DFT results

rhombohedral K2AuH in R-3m, No. 166 | PET-MAD-S 1.6 (machine-learned potential) (remark: without LO-TO splitting) | ω_max(Γ): 549 cm⁻¹
orthorhombic CsRb2AgF4 in Imm2, No. 44 | r²SCAN (remark: doubtful: the cell and its end members may not have kept one structure) | formation energy referenced to the Immm phases of Cs3AgF4 and Rb3AgF4: 13.68 meV/atom
cubic TiCrNiAl in F-43m, No. 216, under uniaxial strain of -2.4% in the [001] direction | AM05+SOC | density of states within about 0.2 eV of the Fermi energy: 1.774 states/eV per atom | largest single-site spin moment (m_max): 1.599 μB | max. abs. orbital moment on a single atom: 0.020 μB
cubic cesium silver bismuth bromide, pressure: 2 GPa | TASK | electron band mass: 0.30 m_0
CaPdSb2O6 in R3, on the lattice of CaPdBi2O6 | r²SCAN | static dielectric constant ε_0: 14
CaAuZn2Ge in I4mm | r²SCAN | room-temperature resistivity: 13 uOhm cm
BaMgPH in P63mc, -1% biaxial strain in the (0001) plane | GGA-PBEsol (remark: without LO-TO splitting) | ω_max(Γ): 1150 cm⁻¹
orthorhombic Fe2GaB2 in Cmmm, No. 65 | HSE | density of states within about 0.2 eV of the Fermi energy: 0.182 states/eV per atom | spin polarisation of the electronic states near the Fermi level: -39.07 % | largest single-site spin moment (m_max): 1.889 μB